Simulation summary

amorphous InGaZnO4, O atom (bonded to 1 In, 1 Ga and 1 Zn; 3.40 Å from the defect) at an O vacancy (charge 0; the missing O was bonded to 1 In, 1 Ga and 2 Zn; nearest metals In at 1.7 Å, Zn at 1.9 Å, Zn at 2.1 Å, Ga at 2.6 Å and In at 3.3 Å) by r²SCAN (remark: not checked against measurements; a learned potential made the glass; with the core hole its sign may differ) → O 1s BE shift (initial state only) vs. mean O BE of the defect-free film -0.46 eV, initial-state chemical shift of the O 1s XPS binding energy from the same atom's defect-free value -0.18 eV